DFT results

## Li₂VSe₂ (lithium vanadium selenide) (space group I222)
r²SCAN results
remark: doubtful: it includes the strain energy of another functional's geometry
energy relative to the P4̄m2 ordering with 67% unlike pairs: 4.457 meV per atom

## Li2CuS2 (space group P-4m2), P-4m2 order with 33% unlike pairs
PBE+D3(BJ) results
remark: doubtful: it includes the strain energy of another functional's geometry
energy relative to the P4̄m2 ordering with 67% unlike pairs: 64.87 meV per atom